Calculated properties

According to r2SCAN+rVV10 with HSE06 band edges, the CsHgF3(110) [Pm-3m]/GaN(110) [F-43m] heterojunction has a valence band step from the substrate to the film of -1.78 eV and a conduction band step from the substrate to the film of -2.45 eV.
According to r2SCAN with HSE06 band edges, Hf on InAlP2(110) (remark: this method failed a lab check: a barrier's change between two contacts on one III–V crystal; this method failed a lab check: a barrier's change between two nitrides or other such compounds on Si or Ge) has a Φ_Bn of 0.90 eV and a Φ_Bp of 1.33 eV.
According to r2SCAN+rVV10, P6222 NbSi2(10-10) on R-3m CdCl2(0001) has a minimum distance across the interface d_min of 2.59 angstrom and an interfacial dipole energy of -0.56 eV.
According to r2SCAN+rVV10, C(0001) [P63/mmc]/TiAl(101) [P4/mmm] has a work of separation W_sep of 0.51 J m-2, a minimum distance across the interface d_min of 2.27 angstrom and a V_CPD of -0.15 eV.